First-principles data

crystal	symmetry	system	method	remark	result
reaction TaI* + H* → Ta* + HI* on N-terminated ε-TaN(10-11)	-	-	optB88-vdW//rev-vdW-DF2	this method puts whole depositions too far uphill	Δ_rE for separately adsorbed species 2.81 eV
the aqueous reaction HBr + GaCl2(NH2)(H2O) → NH3 + GaBrCl2(H2O)	-	undissociated molecules at 1 mol/L in pure water, no explicit solvent	PBE0-D3(BJ)/SMD//B3LYP-D4	checked against only a few measurements	free-energy change ΔG from reactants to products at 25 °C -15.7 kJ mol⁻¹
F atom loss from gaseous MoF₅(OH) to form MoF₄(OH)	-	-	PBE0-D3(BJ)//ωB97X-D3(BJ)	not checked against measurements	bond dissociation energy at 0 K 3.39 eV
low-density a-InGaZnO₄ model with ρ = 4.75 g·cm⁻³	-	O atom (bonded to 1 In, 2 Ga and 1 Zn; 3.30 Å from the defect) at interstitial H (charge -1; as a hydroxyl; nearest metals Ga at 2.4 Å, Zn at 2.5 Å, In at 2.5 Å, Zn at 3.0 Å and In at 3.0 Å)	HSE06 on r²SCAN geometries	such values missed their lab check; a learned potential made the glass; it may ionize in a larger cell; metals trap two of the electrons, and in HSE06 such forms are almost never as stable as charge +1	nuclear quadrupole coupling constant C_Q of ¹⁷O -3.68 MHz
gas-phase ion-pair formation e⁻ + Me-amd → CH3NC(CH3)NCH2⁺ + H⁻ + e⁻	-	parent molecule: the neutral radical of the N,N'-dimethylacetamidinato ligand	B2GP-PLYP-D3(BJ)//ωB97X-D3(BJ)	not checked against measurements	reaction threshold energy from thermochemistry at 0 K 9.44 eV
WSSe/WSe₂ heterobilayer with AbA BcB stacking (top layer Se-W-S from the bottom up)	-	stacking listed bottom to top, anions in uppercase, layers strained to a common in-plane lattice constant	r²SCAN+rVV10	not checked against measurements	valence band maximum at the Γ point with respect to the top-surface vacuum level -5.841 eV; contribution of layer 1 from the bottom to the valence band maximum 18 %; contribution of layer 2 from the bottom to the valence band maximum 82 %; vacuum-aligned CBM at fractional position 0.55 along Γ→K (top-side vacuum reference) -4.357 eV; CBM weight on layer 1 from the bottom 73 %; CBM weight on layer 2 from the bottom 27 %
gaseous Zr(NH2)2	-	name: diamidozirconium	ωB97M-V//ωB97X-D3(BJ)	not checked against measurements	VDE of the anion 0.59 eV
gas-phase DEA reaction SeH(SiH₃) + e⁻ → Se(SiH₃)⁻ + H	-	-	B2GP-PLYP-D3(BJ)//ωB97X-D3(BJ)	not checked against measurements	reaction threshold energy from thermochemistry at 0 K 0.58 eV
a (001) superlattice of anatase TiO2 and SnO2	-	2 and 2 cation planes in turn, stress-free, space group Pmma, the ideal anatase cell's axes a ≤ b, single domain at 0 K and fixed strain	LDA	the same calculation in r2SCAN+rVV10 missed its lab check	average static dielectric constant 40.6; out-of-plane static dielectric constant 13.5; static dielectric tensor component ε_aa 50.3; static dielectric constant along b 58.0; static permittivity ε_c 13.5
zinc- and silicon-codoped wurtzite AlN, with 16.7% and 16.7% of cation sites occupied, respectively	-	(0001) film, biaxial strain ε = -2%, one Al₃₂Zn₈Si₈N₄₈ quasirandom cell, no domain walls	LDA	not checked against measurements	stiffness matrix element C11 414 GPa; stiffness matrix element C12 171 GPa; stiffness matrix element C13 118 GPa; stiffness matrix element C33 437 GPa; stiffness matrix element C44 98 GPa
D022 Al₃Ta	-	D0₂₂ phase	HSE06	not checked against measurements	a-axis ρ₀λ figure of merit in the constant-mean-free-path approximation 73.3 ×10⁻¹⁶ Ω m²; (ρ₀λ)_c, constant mean free path 68.9 ×10⁻¹⁶ Ω m²; (ρ₀λ)_avg, average over transport directions, constant mean free path 71.7 ×10⁻¹⁶ Ω m²
a-InGaZnO (In:Ga:Zn = 10:1:1)	-	O atom (neighbours In at 2.08 Å (which has 5 O), In at 2.20 Å (5 O), In at 2.27 Å (6 O)), melt-quench model no. 1, without defects	r²SCAN ΔSCF	not checked against measurements; a learned potential made the glass	O 1s core-level binding energy shift relative to the O average in the defect-free film -0.18 eV
reaction Ni(acac)* → Ni(CH3C(O)CC(CH3)O)* + H* on Al/Ni-terminated NiAl(110)	-	acac: acetylacetonate	harmonic transition-state theory on optB88-vdW//rev-vdW-DF2	the same calculation in rev-vdW-DF2 missed its lab check on barriers; the barrier may be too low, as DFT didn't follow the whole path	log10(k_1/s⁻¹), forward step, T = 200 °C 2.7; log10(k_1/s⁻¹), forward step, T = 300 °C 4.5; log10(k_1/s⁻¹), forward step, T = 400 °C 5.8; log10 of the site-normalized backward rate constant in s⁻¹ at unit coverages, 300 °C 5.2
Si(100)-(2×1) passivated with one H per dimer atom, in which 5.1 H/nm² have been swapped for Cl	-	reaction H(surface) + 1/2 Cl2(g) → Cl(surface) + 1/2 H2(g), A = 1.18 nm² per surface cell	HSE06//r²SCAN+rVV10	r2SCAN+rVV10 missed its lab check on metals	avg. reaction energy, zero to current coverage -1.60 eV
gas-phase dissociation BBr3(OMe2)⁺ → BBr3⁺ + Me2O	-	-	ωB97M-V//ωB97X-D3(BJ)	not checked against measurements	0 K dissociation energy 1.95 eV
h-BN-like AlN with 6.25% B substitution on the cation sublattice, layers constrained to be planar	-	zero external stress, random alloy modelled by one Al₄₅B₃N₄₈ SQS	HSE06 on r²SCAN+rVV10 geometries	this method missed its lab check	theoretical band gap E_g (counting any defect levels) 4.42 eV
ZrSi	Cmcm, #63	Si lattice sites left vacant at random, 6.2 defects per 100 lattice sites, i.e. 12% of the Si sublattice	PBEsol	-	minimum Si–Si nearest-neighbor distance 2.39 Å; d_min(Si–Zr) 2.67 Å; minimum Zr–Zr nearest-neighbor distance 3.21 Å
shorted metal-ferroelectric-metal structure of Pca2_1 ZrO₂(001) with Al(111) as top and bottom electrodes	-	monodomain ferroelectric 8 cation layers thick, fcc Al strained to be commensurate with it, sharp interfaces, zero of polarization at cubic fluorite	PBEsol on r²SCAN+rVV10 geometries	not checked against measurements; the electrode is strained by up to 6.5%	through-thickness electric field in the film (positive along P, negative against it) 0.4 MV/cm
hydroxylated bixbyite-type In₂O₃(111) (3.4 bridging OH nm⁻²)	-	gain peak (mostly the O-H stretch of weakly hydrogen-bonded OH bonded to three In; the lower in wavenumber of 2 such) in the infrared difference spectrum (after less before, reacting groups only, field normal to the surface, 20 cm-1 line width) of the step O-H* + HfCl4 → O-HfCl3* + HCl, A_cell = 1.8 nm²	r²SCAN+rVV10	such values missed their lab check in r2SCAN+rVV10; the product may have lower forms	harmonic vibrational frequency 3561 cm⁻¹
oxygen vacancy in amorphous Ga–Zn–O (Ga:Zn = 1:2)	-	site-averaged (9 sites), O site coordinated by 1 Ga + 2 Zn, E_F = E_CBM, reference ½O₂	HSE06	a learned potential made the glass; not checked against measurements	formation energy of the defect in the +2 charge state 4.17 eV
an isolated pair of neutral S and Rb atoms	-	lowest electronic state found, relative to the separate atoms	scalar-relativistic Hartree-Fock	not checked against measurements	interaction energy ΔE_int at 0.5 Å 1184.6 eV; interaction energy ΔE_int at 0.6 Å 669.2 eV; interaction energy ΔE_int at 0.7 Å 415.0 eV; interaction energy ΔE_int at 0.8 Å 275.1 eV; interaction energy ΔE_int at 0.9 Å 187.1 eV; interaction energy ΔE_int at 1 Å 126.9 eV
free pair of neutral zinc and cadmium atoms	-	most stable electronic state found	scalar-relativistic r²SCAN	-	highest occupied molecular orbital energy at a separation of 2.4 Å -4.75 eV; highest occupied molecular orbital energy at a separation of 2.6 Å -4.89 eV; highest occupied molecular orbital energy at a separation of 2.8 Å -5.04 eV; highest occupied molecular orbital energy at a separation of 3 Å -5.18 eV
gas-phase dissociative ionization e⁻ + MoO2Cl(OEt) → MoO2Cl⁺ + OEt + 2 e⁻	-	-	PBE0-D3(BJ)//ωB97X-D3(BJ)	not checked against measurements; a structure keeps a stray imaginary mode	reaction threshold energy from thermochemistry at 0 K 13.41 eV
amorphous InGaO_x (In/Ga = 2/1)	-	O atom (bonded to 3 In; 3.61 Å from the defect) at an O vacancy holding one H (charge +1; as H on metal; the missing O was bonded to 1 In and 2 Ga; nearest metals Ga at 2.1 Å, Ga at 2.5 Å, In at 3.1 Å, Ga at 3.2 Å and Ga at 3.6 Å)	r2SCAN	not checked against measurements; a learned potential made the glass; without the cell's charged background, about 0.2 eV higher per unit of positive charge; with the core hole its sign may differ	initial-state chemical shift of the O 1s binding energy from its mean in the defect-free film -0.45 eV; initial-state O 1s core-level binding energy shift relative to the same atom in the defect-free structure -0.03 eV
TiO₂ in non-crystalline form	-	reaction Ti-O + HF → Ti-F + H-O of one molecule with one Ti-O bond, state: pre-reaction complex, site: one bond selected for low TS energy, length: 1.78 Å, attacked Ti neighbours: 5 O, leaving O neighbours: 2 Ti, bond angle at leaving O: 131°	r²SCAN+rVV10	a learned potential made the glass; other bonds change too	d(Ti–O) between the attacked and leaving atoms 1.82 Å; Ti–F distance (attacked atom to the molecule's F) 2.81 Å; d(F_molecule–H_transferred) 0.97 Å; distance of the transferred hydrogen atom from the leaving oxygen atom 1.59 Å
monoclinic HfO₂	-	ruthenium at an interstitial site (Ruᵢ), total magnetic moment 2 μB for q = +4 and 1 μB for q = +3	r2SCAN	an unsure charge correction; such values missed their lab check	PL band width W(0 K) for electron capture by the +4 state 0.49 eV
the aqueous cleavage of the Ge-Ge bond of Ge(SiH3)2(OH)-GeH3 (a cluster model of SiGe) by HF	-	3 further explicit waters, etchant at 1 mol/L, direct path with no adduct	r²SCAN-D4/SMD//B3LYP-D4	this method missed its lab check; the change with temperature is unreliable; ωB97M-V's barriers for Ge and SiGe are far above those from measured etch rates	lg(k/s⁻¹) per bond from Eyring theory at 80 °C and c(etchant) = 1 mol/L -8.1
gaseous LaBr	-	-	ωB97M-V//PBE0-D3(BJ)	spin-contaminated; a ground state's spin is unsure	S–T gap (positive when the singlet is lower) 12.4 kJ mol⁻¹
hydroxylated α-cristobalite SiO₂(101) with 4.9 single silanols per nm²	-	reaction O-Hf(NEtMe)3* + H2Se → O-Hf(NEtMe)2(SeH)* + HNEtMe (co-reactant's ligand exchange; following O-H* + Hf(NEtMe)4 → O-Hf(NEtMe)3* + HNEtMe; the grafted Hf is bonded to one O and one OH of the surface), lateral cell area of 1.63 nm²	r²SCAN+rVV10	this method missed its lab check on barriers; a lower path may exist	activation energy from the adsorbed state 0.56 eV; TS energy vs. separated reactants 0.10 eV
gaseous GaMe(iPr)	-	name: isopropyl(methyl)gallium	ωB97X-D3(BJ)	-	shortest centre–ligand Ga–C bond distance 1.996 Å; center-to-ligand d_max(Ga–C) 2.015 Å; ∠C–Ga–C 116 degrees
cleavage of free ZrBr₂⁺ into ZrBr and Br with the charge retained on the Br fragment	-	-	ωB97M-V//ωB97X-D3(BJ)	not checked against measurements; a ground state's spin is unsure	0 K dissociation energy 9.18 eV
gaseous TiF(NMe2)	-	name: (dimethylamido)fluorotitanium	binary-encounter-Bethe (BEB) theory on Hartree-Fock orbitals with an ωB97M-V threshold	not checked against measurements; Hartree-Fock's electronic state may differ from DFT's	peak electron-impact total ionization cross section (TICS) 12.1 Å²; energy of the electron-impact ionisation cross-section maximum 83 eV